Simulation summary

hexagonal Au1 Hf4 N2 Sn1 in P-6m2, no. 187 was studied in HSE06 (remark: doubtful: it includes the strain energy of another functional's geometry), where its enthalpy of formation equals -1.10 eV atom⁻¹. Within SevenNet-0 (machine-learned potential), tetragonal ordered Mg0.2Cd0.8O in I4/m, no. 87 ((100) plane strained biaxially by -2%) (remark: without LO-TO splitting) is found to have a top zone-centre optical mode of 425 cm⁻¹. Within PET-OMat-S (machine-learned potential), tetragonal B1 Co1 Zn1 in P4/nmm, no. 129 is found to have a G_Hill of 70.12 GPa, a Young's modulus (Voigt–Reuss–Hill average) of 183.5 GPa, a C11 of 256.7 GPa, a C12 of 88.02 GPa, a C13 of 120.6 GPa and a C33 of 273.2 GPa. rhombohedral Cd2 Se5 Sn2 Zn1 in R3m, no. 160 was studied in mBEEF (remark: doubtful: it includes the strain energy of another functional's geometry), where its enthalpy of formation equals -0.44 eV atom⁻¹. orthorhombic Bi3 O4 Se2 Y1 in Amm2, no. 38 ((001) plane strained biaxially by -0.5%) was studied in r2SCAN (remark: without LO-TO splitting), where its top zone-centre optical mode equals 528 cm⁻¹. Within AM05, tetragonal La1 O2 Te1 Y1 in I4mm, no. 107 is found to have a computed band gap of 1.55 eV. tetragonal ordered RbBa0.5Sr0.5Sb in P-4m2, no. 115 was studied in DD-r2SCANH, where its computed band gap equals 2.00 eV. Within HSE06, YZnAsO in R-3m is found to have a cell length a of 3.957 Å, a c of 30.92 Å, a crystallographic density Dx of 5.826 g/cm³ and a ⟨dNN⟩ of 2.324 Å. tetragonal Ag1 Al7 La2 in P-4m2, no. 115 was studied in PET-MAD-S 1.6 (machine-learned potential), where its lowest zone-centre optic mode frequency (negative when imaginary) equals 56.39 cm⁻¹. Within r2SCAN, rhombohedral As3 Ga5 N2 in R3m, no. 160 (under an applied pressure of 6 GPa) is found to have a cell length a of 3.619 Å, a c of 44.76 Å, a crystallographic density Dx of 5.900 g/cm³, a ⟨dNN⟩ of 2.138 Å, a shortest Ga nearest-neighbour distance of 1.915 Å and a maximum first-shell bond length around gallium of 2.393 Å. Within r2SCAN, hexagonal Ni5 Ta1 in P-62m, no. 189 is found to have a lowest zone-centre optic mode frequency (negative when imaginary) of 139.7 cm⁻¹. orthorhombic O4 Si1 Ti1 in Cmmm, no. 65 (under an applied pressure of 20 GPa) was studied in PBEsol, where its lowest zone-centre optic mode frequency (negative when imaginary) equals 100.9 cm⁻¹, its average lattice thermal conductivity at 300 K equals 39.65 W m-1 K-1 and its directionally averaged lattice thermal conductivity at 300 K without isotope scattering equals 40.15 W m-1 K-1.